Task: estimate the r²SCAN+D3(BJ) result for MgCuAs(112̄0) surface (space group #156) (6.2 Å film).
Answer: EA 4.4 eV

Task: estimate the HSE06 hybrid DFT result for a substitutional Pb impurity at the Ag site (Pb_Ag) in Ag₂CdSnS₃Se (space group #8) (1 in 8).
Answer: calculated max. energy gap near EF 1.243 eV and calculated highest occupied to lowest unoccupied eigenvalue gap 0.000 eV

Task: estimate the r2SCAN meta-GGA result for a substitutional Se impurity at the P site (Se_P) (site 5 of 5) in Ba₂P₇I (space group #11) (1 in 28).
Answer: total spin moment ms of the cell 1 μB and largest local spin magnetic moment μ_spin 0.187 μB

Task: estimate the r2SCAN meta-GGA result for Ti₂Ru₃Sb₂(112̄0) surface (space group #160) (4.4 Å film).
Answer: ionization potential 4.3 eV

Task: estimate the DFT-LDA result for CdGaAsS(112̄0) surface (space group #160) (12.1 Å film).
Answer: EA 4.4 eV

Q: What does AM05 give for PbBrI (space group #189)?
A: The effective mass of electrons is 0.26 mₑ.

Q: What does MACE-MPA-0 (machine-learned potential) give for Mg4La3 (space group I4/mmm)?
A: The elastic tensor component C44 is 25.64 GPa, the Hill-averaged Poisson ratio is 0.273, the speed of sound (longitudinal, polycrystalline) is 3.515 km s⁻¹, the transverse elastic wave velocity in the polycrystal is 1.964 km s⁻¹ and the Debye temperature ΘD from the average sound velocity is 210.0 K.

Task: estimate the HISS result for Ruddlesden-Popper strontium orthotitanate(100) surface (space group #139) (3.9 Å film).
Answer: EA 0.9 eV

Q: What does r2SCAN meta-GGA give for Mg₃TiRh₄(112̄0) surface (space group #166) (6.5 Å film)?
A: The mean nearest-neighbour distance is 2.569 Å, the extent of the slab's atomic coordinates along the surface normal is 4.745 Å and the shortest nearest-neighbor distance is 2.487 Å.

Task: estimate the GGA-PBEsol result for ZnGaAsS(112̄0) surface (space group #160) (9.8 Å film).
Answer: calculated energy gap 1.5 eV

Task: estimate the HISS result for the (110) surface of Y3CTe (space group Cmcm) (14.6 Å film).
Answer: N(E) within ~0.2 eV of EF 0.506 states/eV per atom

Q: What does HSE06 hybrid DFT give for MnCo₄Ga₅(110) surface (space group #123) (5.9 Å film)?
A: The N(E) within ~0.2 eV of EF is 0.199 states/eV per atom and the largest local spin magnetic moment μ_spin is 4.089 μB.

Task: estimate the r²SCANh result for a neutral missing Se atom (v_Se) (site 1 of 2) in Pb₇SSe₄Te₂ (space group #12) (42-atom cell).
Answer: calculated max. energy gap near EF 1.063 eV and calculated highest occupied to lowest unoccupied eigenvalue gap 1.063 eV

Task: estimate the optB86b-vdW result for PtNiF₂ (space group #166).
Answer: N(E) within ~0.2 eV of EF 0.588 states/eV per atom, average Fermi velocity 3.556 10⁵ m/s, degree of spin polarisation around EF 0.90 % and largest local spin magnetic moment μ_spin 1.611 μB

Task: estimate the SevenNet-0 (machine-learned potential) result for a neutral Hf-on-Al antisite (Hf_Al) in HfFePtAl (space group #216) (32-atom cell, from the pure elements).
Answer: E_f 1.1 eV

Q: What does r2SCAN meta-GGA give for NiVO₄(001) surface (space group #12) (6.0 Å film)?
A: The total magnetic moment per atom is 0.2 μ_B/atom.

Task: estimate the GGA-PBEsol result for Ti₄VPd₃ (space group #123).
Answer: bulk modulus K 167 GPa

Task: estimate the r2SCAN meta-GGA result for a substitutional P impurity at the O site (P_O) (site 5 of 5) in lutetium pyrosilicate (space group #11) (1 in 28).
Answer: substitution energy 7.8 eV

Task: estimate the GGA-PBEsol result for a (110)-oriented film of Ta₈Rh (about 14 Å thick, with Mo for the outermost Ta).
Answer: work function φ 4.8 eV

Q: What does GGA-PBEsol give for BaSr2Cu (space group R-3m) (remark: without LO-TO splitting)?
A: The maximum zone-center phonon frequency (no LO-TO splitting) is 128 1/cm.

Q: What does r²SCAN+rVV10 give for an ultrathin sheet of TaMn₂S₆ (space group #12) (1 layer)?
A: The formation enthalpy is -0.9 eV per atom.

Q: What does PET-OMat-S (machine-learned potential) give for ZrFe₄Si₂(100) surface (space group #136) (3.4 Å film)?
A: The surface energy is 2.4 J m-2.

Task: estimate the HSE06 hybrid DFT result for HfRu2Si2 (space group I4/mmm).
Answer: N(E) within ~0.4 eV of EF 0.260 states/eV per atom

Q: What does r²SCAN+D3(BJ) give for a neutral Ag vacancy (site 2 of 2) in Sc5Ag4In (space group P4/mmm) (40-atom cell, from the pure elements) (remark: doubtful: it includes the strain energy of another functional's geometry)?
A: The E_f is 1.6 eV.

Q: What does HISS give for Cd₄HgSeTe₄(010) surface (space group #8) (6.8 Å film)?
A: The calculated energy gap is 2.3 eV.

Task: estimate the rVV10 result for mercury sulfide (space group #5).
Answer: unit-cell edge length a 7.339 Å, b lattice parameter 4.236 Å, c 9.676 Å, calculated density 7.706 g/cc, mean nearest-neighbour distance 2.432 Å and mean bond length at the Hg site for 2-fold coordination 2.432 Å
In experiments on HgS (red, hexagonal, P3121), the density is 8.17 g/cm³ (298 K).

Q: What does GGA-PBEsol give for VRu₂Zn (space group #123)?
A: The N(E) within ~0.4 eV of EF is 0.702 states/eV per atom, the VRH shear modulus G is 91.42 GPa, the aggregate Young's modulus Y (VRH) is 243.6 GPa, the elastic tensor component C11 is 365.8 GPa, the elastic tensor component C12 is 189.8 GPa and the elastic tensor component C13 is 196.9 GPa.

Q: What does r²SCAN+rVV10 give for Hf substituting for Mg in wurtzite MgSe (space group P63mc) (1 in 24) (remark: doubtful: it includes the strain energy of another functional's geometry)?
A: The substitution energy is 3.2 eV.

Task: estimate the HSE12 result for CaZnPH(112̄0) surface (space group #166) (9.9 Å film).
Answer: ionization potential 4.6 eV

Q: What does r2SCAN meta-GGA give for the (11-20) surface of Nb3WC4 (space group R-3m) (7.8 Å film)?
A: The mean nearest-neighbour distance is 2.117 Å, the extent of the slab's atomic coordinates along the surface normal is 6.418 Å and the shortest nearest-neighbor distance is 2.018 Å.

Q: What does r2SCAN meta-GGA give for AgMnInTe₃ (space group #1)?
A: The largest local spin magnetic moment μ_spin is 4.461 μB.

Task: estimate the r2SCAN meta-GGA result for CaLa₃Fe₄O₁₂ (space group #6).
Answer: unit-cell edge length a 5.500 Å, b lattice parameter 7.786 Å and c 5.517 Å